Calculated properties

lutetium gold telluride LuAuTe2 (R-3m)
functional: r2SCAN meta-GGA
bulk modulus K: 41 GPa

copper(II) orthovanadate (Cu3V2O8) (R-3m)
functional: r²SCAN+U
bulk modulus K: 124 GPa
experiment: Cu3V2O8 (phase not stated): bulk modulus 52 GPa

lithium beryllium phosphide LiBe4P3 (R-3m)
functional: r2SCAN meta-GGA
bulk modulus K: 73 GPa

cesium titanium selenide Cs2TiSe3 (Cmcm)
functional: r2SCAN meta-GGA
bulk modulus K: 22 GPa

holmium iron germanide HoFe2Ge2 (I4/mmm)
functional: r2SCAN meta-GGA
bulk modulus K: 116 GPa

Ni10O9(OH)2 (P-3m1)
functional: r²SCAN+U+rVV10
bulk modulus K: 160 GPa

calcium magnesium selenide CaMg2Se3 (I4/mmm)
functional: r²SCAN+rVV10
bulk modulus K: 61 GPa

BaCaVO(PO4)2 (P2_1/c)
functional: r²SCAN+U
bulk modulus K: 86 GPa

copper palladium oxide CuPdO2 (Pmna)
functional: r²SCAN+U
bulk modulus K: 173 GPa

LiV2F6 (P42/mnm)
functional: r²SCAN+U
bulk modulus K: 89 GPa

TmTe (Fm-3m)
functional: r2SCAN meta-GGA
bulk modulus K: 72 GPa
experiment: bulk modulus 38 GPa (single crystal, 300 K, from (c11+2c12)/3)

strontium vanadium oxide SrV2O5 (P2_12_12_1)
functional: r²SCAN+U
bulk modulus K: 73 GPa